Within transition-state theory on ωB97M-V//r²SCAN+rVV10, the reaction O-[C4H12NSi]* + Hf(NMe2)4 → O-Hf(NMe2)3* + [C4H12NSi]NMe2 (Hf(NMe2)4 = tetrakis(dimethylamido)hafnium) at a full inhibitor layer of bis(dimethylamino)dimethylsilane (bound by SiMe2(NMe2)2 + H* → SiC4H12N* + C2H7N; 2.1 per nm²) on a-SiO2 (4.1 OH/nm²) (1.45 nm² surface unit cell, gas-phase pressure of 10 Pa) (remark: not checked against measurements; one patch of a glass that a learned potential made; the slab has a lower form; with estimated vibrations) is found to have a common logarithm of the forward reaction rate coefficient (per second, from the adsorbed state) at 250 °C of -5.5.
Within RPBE//rev-vdW-DF2, the reaction cyclo[C(CCH2)CHCH(O)CHCHCH]* → cyclo[C(CCH)CHCH(O)CHCHCH]* + H* on Mo(111) (remark: not checked against measurements) is found to have a ΔEr (each adsorbed species calculated separately) of -0.20 eV.
the reaction Ni(CH3CH(CH2)CH3)(tmeda)Cl* → Ni(tmeda)Cl* + CH3CH(CH2)CH3* on Al/Ni-terminated NiAl(110) (tmeda: tetramethylethylenediamine) was studied in r²SCAN+rVV10//rev-vdW-DF2 (remark: the same calculation in rev-vdW-DF2 missed its lab check), where its intrinsic activation energy of the surface step, from the adsorbed reactant equals 0.92 eV.
Within CCSD(T)//ωB97X-D3(BJ), the gas-phase dissociative ionization e⁻ + C2F5Cl → CF3CFCl⁺ + F + 2 e⁻ (parent molecule: chloropentafluoroethane) is found to have a 0 K thermochemical threshold energy of 13.93 eV.
Within rev-vdW-DF2, hfac adsorbed on Cu(111) (hfac: hexafluoroacetylacetonate) is found to have a net Bader charge of the adsorbate of -0.88 e, a Δφ on adsorption at 1.41 nm² per adsorbate of -0.05 eV and a harmonic ν_max of the adsorbate of 3148 cm^-1.
Within HSE06-D3//r²SCAN+rVV10, HBr adsorbed on amorphous Si3N4 with 4.3 NH2 and 4.3 NH per nm² (coverage 0.86 per nm², reacted: split into Br (unbound) and H (on N), 1 Br-H bond opened) (remark: not checked against measurements; one small patch, and a learned potential made the glass; the surface is metastable, as it has a lower form; other products may be lower) is found to have an adsorption energy of the reacted state relative to the gas-phase molecule (negative if exothermic) of -1.67 eV.
An I atom (in I3Ti; bonded to Ti, and to Si of the surface; one of 2 alike) of reacted TiI4 (split into I3Ti (on Si) and I (on Si)) on bare Si(100), with buckled dimers (p(2×2)) (coverage 0.85 per nm²) was studied in r²SCAN ΔSCF on r²SCAN+rVV10 geometries (remark: not checked against measurements; other products may be lower), where its core-level I 3d5/2 binding-energy shift (relative to I bonded to Ti in gaseous titanium tetraiodide) equals -1.09 eV, its initial-state part of the I 3d5/2 shift (relative to I bonded to Ti in gaseous titanium tetraiodide) equals 0.59 eV and its final-state (screening) part of the I 3d5/2 shift (relative to I bonded to Ti in gaseous titanium tetraiodide) equals -1.68 eV.
HF2⁻ attack on a Ge(OH)3-OGeH3 cluster representing GeO2 with Ge–O bond rupture in aqueous medium (extra explicit waters: 3, etchant: 1 M, mechanism: associative) was studied in ωB97M-V/SMD//B3LYP-D4 (remark: this method missed its lab check), where its reactant-complex free energy at 25 °C, referenced to the free reactants equals 11.7 kJ/mol, its Gibbs energy of activation Δ‡G for TS1 measured from the isolated reactants (formation of the Ge-F bond, 25 °C) equals 36.4 kJ/mol, its ΔG(INT1, adduct) at 25 °C relative to separated reactants equals 8.3 kJ/mol, its TS2 free energy referenced to the free reactants (H-transfer step, T = 25 °C) equals 26.1 kJ/mol, its free energy of intermediate 2 (an adduct) with respect to the isolated reactants at 25 °C equals 6.5 kJ/mol and its G_rel of the 3rd TS (Ge-O bond-breaking step, T = 25 °C, zero at isolated reactants) equals 21.4 kJ/mol.
Within optB88-vdW//r²SCAN+rVV10, the reaction OH* + HexSH → C6H13S* + H2O (HexSH = hexanethiol) on a-HfO2 (6.7 OH/nm²) (surface cell area 1.19 nm²) (remark: r2SCAN+rVV10 missed its lab check on barriers; a higher saddle may lie on the way; an approximate top, which may be no true saddle; one patch of a glass that a learned potential made) is found to have a barrier height measured from the adsorbed state of 0.47 eV and an apparent activation energy relative to the separated reactants of -0.90 eV.
An O atom (bonded to 2 In and 1 Ga; 3.22 Å from the defect) at an O vacancy (charge +2; the missing O was bonded to 2 In and 1 Ga; nearest metals In at 2.5 Å, In at 2.6 Å, Ga at 2.6 Å, Ga at 3.2 Å and Zn at 3.2 Å) in a-InGaZnO4 (cooling rate 3 K/ps) was studied in LAK on r²SCAN geometries (remark: such values missed their lab check; a learned potential made the glass), where its NQCC C_Q for ¹⁷O equals 4.57 MHz.
Within r²SCAN ΔSCF on r²SCAN+rVV10 geometries, a surface Si atom (bonded to 3 Co and 3 Si, and to O of the adsorbate; level with the adsorbate-free surface's top heavy atom) beside intact adsorbed Si(OEt)4 on bare CoSi2(111), ending in a Si-Co-Si trilayer (coverage 0.91 per nm²) (remark: its lab check passed, but had no case like this) is found to have a Si 2p3/2 binding energy (referenced to the Fermi level, calibrated to one measured line) of 99.78 eV, a binding energy offset of the silicon 2p3/2 photoemission peak from the substrate's own peak of 0.39 eV, a Si 2p3/2 BE shift from the substrate line (initial-state part only) of 0.36 eV and a Si 2p3/2 core-level shift from the substrate line (final-state part only) of 0.03 eV.
An ordered monolayer of the thiol C10H5F17S (R-SH → RS* + H*, R = 1H,1H,2H,2H-perfluorodecyl, H* on a surface anion) on unfunctionalized Cu2O(111) (3.23 molecules/nm², 1 per cell) was studied in r²SCAN+rVV10 on rev-vdW-DF2 geometries (remark: this kind of calculation missed its lab check; such changes were mostly too negative; a non-stoichiometric surface may be more stable; includes a rearrangement of the surface), where its work function change upon coating (vacuum level shift, no band bending) equals -0.53 eV.
A P-for-In substitution in bixbyite In2O3 (charge +2, C2 symmetry, local vibrational mode: the 3rd highest of 4) was studied in PBEsol at r²SCAN's lattice (remark: its lab check passed, but had no case like this), where its harmonic wavenumber equals 841 cm^-1.
Interstitial Ru in α-Al2O3 [R-3c] (total spin moment of 0 μB in the +2 charge state and 1 μB in the +1 charge state) was studied in DFT-r2SCAN (remark: such energies were too low in their lab check), where its vertical emission energy for radiative capture of an electron by the defect in charge state +2 equals 0.90 eV, its Franck-Condon photoionization energy for electron release from charge +1 equals 4.25 eV, its vertical luminescence energy for valence-band hole capture, initial defect charge +1 equals 2.90 eV and its vertical valence-band-to-defect transition energy, initial charge +2 equals 6.25 eV.
Within r²SCAN+rVV10, tetragonal ZrO2:Si,Ce (P42/nmc, 6.25% Si and 6.25% Ce relative to all cations) (cell and ions relaxed to zero stress, single Zr28Si2Ce2O64 SQS cell) (remark: not checked against measurements; the tetragonal cell is distorted, and is tetragonal only on average) is found to have a shortest edge length of the pseudo-cubic unit cell of 5.083 Å, a median of the three pseudocubic lattice parameters of 5.093 Å and a maximum pseudocubic lattice parameter of 5.246 Å.
Within r²SCAN + defect scattering theory, AuAl [P2_1/m] (beta = 92°) (remark: not checked against measurements; this defect holds the excess only above a site fraction of about 4e-04 at 400 °C) is found to have a residual resistivity per at.% of excess Au, dilute limit, Au antisites on the 2e Al site whose nearest neighbor is Au at 2.61 Å of 8.87 uOhm cm.
H2O2* + Cl* → OOH* + HCl* on Rh(111) was studied in r²SCAN+rVV10//rev-vdW-DF2 (remark: the same calculation in rev-vdW-DF2 missed its lab check; only an estimate, as no saddle converged; the slab's lower magnetic state isn't used; the top lies below the separated reactants or products), where its activation energy relative to the separately adsorbed reactants equals 1.29 eV.
the reaction TaCl4(g) → TaCl3(g) + Cl(g) was studied in B2GP-PLYP-D3(BJ)//ωB97X-D3(BJ) (remark: not checked against measurements; a ground state's spin is unsure), where its ΔE_diss(0 K) equals 4.39 eV.
Within r²SCAN+rVV10//rev-vdW-DF2, WOF4* + Zn* → WOF3* + ZnF* on W(110) (remark: the same calculation in rev-vdW-DF2 missed its lab check; only an estimate, as no saddle converged; the top lies below the separated reactants or products) is found to have an activation energy relative to the separately adsorbed reactants of -0.15 eV.
Within r²SCAN-D4//ωB97X-D3(BJ), the gas-phase dissociative ionization e⁻ + Si(SH)4 → Si(SH)3⁺ + SH + 2 e⁻ (remark: not checked against measurements) is found to have a 0 K thermochemical threshold energy of 10.27 eV.
Within optB88-vdW//rev-vdW-DF2, Ti(CH3)2Cp2 adsorbed on Si-terminated C54-TiSi2(111) (remark: the same calculation in rev-vdW-DF2 missed its lab check) is found to have a binding energy to the surface (negative if bound) of -0.81 eV and a formation energy referenced to solid Ti and gas-phase CH4 and H2 of 10.47 eV.
Within r²SCAN+rVV10, an F atom (bonded to 2 Ru of the surface) of reacted NF3 (split into N (on Ru) and 3 × F (on Ru)) on bare Ru(0001) (coverage 0.99 per nm²) (remark: other products may be lower) is found to have a closest F–Ru contact distance to the surface of 2.14 Å, a maximum F–Ru bond distance to the substrate of 2.16 Å and a perpendicular height above the outermost heavy atom of the adsorbate-free substrate of 1.7 Å.
Within CCSD(T)//ωB97X-D3(BJ), the gas-phase dissociation PH3 → PH2 + H (remark: not checked against measurements) is found to have a ΔE_diss(0 K) of 3.47 eV.
Within DFT-HSE06, an oxygen divacancy (Va_O–Va_O) in wurtzite ZnO (total spin moment of 0 μB in the +2 charge state and 1 μB in the +1 charge state) (remark: one charge is never the lowest (negative U)) is found to have an offset ΔQ of the potential energy curve minima for charge states +2 and +1 of 6.19 amu^½ Å and a largest atomic displacement between the +2 and +1 charge states of 0.44 Å.